First-principles data

compound  symmetry  system  functional  remark  result
breakup of surface-bound SiHCH3 into adsorbed CH3 and SiH fragments on the (100) face of CoSi  -  -  non-spin-polarized r2SCAN+rVV10//rev-vdW-DF2  the same calculation in rev-vdW-DF2 missed its lab check; these minima needn't be the lowest  forward barrier from the local minimum just before the transition state 0.555 eV; reverse barrier from the local minimum just after the transition state 0.120 eV
Mo  Im-3m  substitutional Ta on the Mo site at the maximum of the generalized stacking fault energy (GSFE) curve for 1/2[11-1] slip on the (112) plane  PBEsol on r2SCAN geometries  not checked against measurements  segregation energy (on the site nearest the fault plane, negative if bound) 0.104 eV; segregation energy (on the lowest site near the fault, negative if bound) 0.063 eV
free-standing HfO2 slab (parent phase: polar orthorhombic Pca21, orientation: (101), cation layers: 8)  -  polar c axis, 3 HCl adsorbed on each surface per 36 Å² cell, surfaces labeled by the as-cut polarization  r2SCAN on r2SCAN+rVV10 geometries  not checked against measurements; the film left that phase as it relaxed, and what it became depends on the search; sensitive to the arrangement of H  vacuum level at the polarization's positive face minus that at its negative face -0.29 eV
single gas-phase pair of neutral Au and Tl atoms  -  lowest state found, E(AB) − E(A) − E(B)  scalar-relativistic PBE0  not checked against measurements  interaction energy (0.45 Å apart) 8296.7 eV; interaction energy (0.5 Å apart) 5773.7 eV; interaction energy (0.6 Å apart) 3038.1 eV; interaction energy (0.7 Å apart) 1718.7 eV; interaction energy (0.8 Å apart) 1014.3 eV; interaction energy (0.9 Å apart) 619.9 eV
Mo on W's site in amorphous W36Si14N50  -  mean over sites  r²SCAN  not checked against measurements; a learned potential made the glass; some hops don't start from their lowest state; sites were chosen for an easy hop of the host's atom  binding energy to a neighbouring W vacancy (positive if they attract) -0.14 eV; barrier to hop into a neighbouring W vacancy 1.21 eV; activation energy of the vacancy hop relative to W's own (barrier difference less binding) -0.12 eV
unsupported monoclinic θ-Al2O3(-201) film (C2/m, 8 cation layers)  -  Miller indices referred to a 11.8 × 2.9 × 5.6 Å cell, clean surface  one-shot HSE06 on r2SCAN+rVV10 orbitals and geometries  this method missed its lab check; the k-mesh can miss a band edge  ionisation energy (from the bulk band edge, mean of both faces) 9.14 eV
gaseous Co(CO)(NO)  -  name: carbonyl(nitrosyl)cobalt  binary-encounter-Bethe (BEB) theory on Hartree-Fock orbitals with an ωB97M-V threshold  not checked against measurements; its ionization threshold is unsure; Hartree-Fock's electronic state may differ from DFT's; spin-contaminated  total electron-impact ionization cross section at 50 eV 6.79 Å²; total electron-impact ionization cross section at 70 eV 7.73 Å²; total electron-impact ionization cross section at 100 eV 8.09 Å²; total electron-impact ionization cross section at 200 eV 7.31 Å²; total electron-impact ionization cross section at 500 eV 4.84 Å²; total electron-impact ionization cross section at 1000 eV 3.10 Å²
non-crystalline SiO2 with 4.1 surface OH groups per square nanometer  -  RuO4 adsorbed on a full inhibitor layer of butyl(dimethylamino)dimethylsilane (bound by SiMe2(nBu)(NMe2) + H* → SiC6H15* + C2H7N; 2.1 per nm²), 10 Pa gas pressure, 1.45 nm² cell  transition-state theory on r2SCAN+rVV10  not checked against measurements; one patch of a glass that a learned potential made; the slab has a lower form; with estimated vibrations  log10 of the equilibrium fractional coverage by the intact molecule, ignoring reactions (250 °C) -6.4
an isolated pair of neutral Ti and Zn atoms  -  lowest electronic state found, classical scattering by the repulsive part of the potential, Ti striking Zn at rest, by laboratory energy  scalar-relativistic r2SCAN  not checked against measurements  nuclear stopping cross section (at 173 eV) 290 eV Å²; nuclear stopping cross section (at 520 eV) 515 eV Å²; nuclear stopping cross section (at 1732 eV) 890 eV Å²; nuclear stopping cross section (at 5196 eV) 1380 eV Å²
bare TiN(100) slab  -  reaction CF3C2H4SH → C3H4F3S* + H* (by S-H scission, on the surface's metal atoms), 10 Pa gas pressure, 1.16 nm² cell  transition-state theory on r2SCAN+rVV10  this method missed its lab check on sticking probabilities; a structure isn't fully relaxed  Arrhenius activation energy of the reaction from the adsorbed state (250 °C) 0.44 eV; log10 of the prefactor of the reaction from the adsorbed state in s⁻¹ (250 °C) 13.2; log10 of the rate constant of the reaction from the adsorbed state in s⁻¹ (250 °C) 8.9; log10 of the reverse rate constant in s⁻¹ (250 °C) 4.4; log10 of the reaction probability per collision (250 °C) -0.4
the reaction CH2CN* + O* → CHCN* + OH* on Cu(111)  -  -  harmonic transition-state theory on RPBE//rev-vdW-DF2  -  log10 of the forward rate constant in s⁻¹ (200 °C, per site at unit coverages) 3.8; log10 of the forward rate constant in s⁻¹ (300 °C, per site at unit coverages) 5.4; log10 of the forward rate constant in s⁻¹ (400 °C, per site at unit coverages) 6.5; log10 of the backward rate constant in s⁻¹ (300 °C, per site at unit coverages) 7.5
amorphous Si3N4 with 4.3×10¹⁴ cm⁻² NH2 and 4.3×10¹⁴ cm⁻² NH  -  reaction [C7H5O2]* + MoCl5 → Cl* + [C7H5O2]MoCl4 at a full inhibitor layer of benzoic acid (bound by PhCOOH + NH2* → C7H5O2* + NH3; 4.3 per nm²), 10 Pa gas pressure, 1.16 nm² cell  transition-state theory on r2SCAN+rVV10  not checked against measurements; from a constrained structure, not a true saddle; its edge-sharing tetrahedra may be unusually reactive; one patch of a glass that a learned potential made; the final products' energy is unknown; the slab has a lower form; with estimated vibrations  log10 of the net rate per site in s⁻¹, ignoring competing reactions (250 °C) -37.0; log10 of the net rate per site in s⁻¹, ignoring competing reactions (400 °C) -29.2; log10 of the net rate per site in s⁻¹, ignoring competing reactions (550 °C) -24.3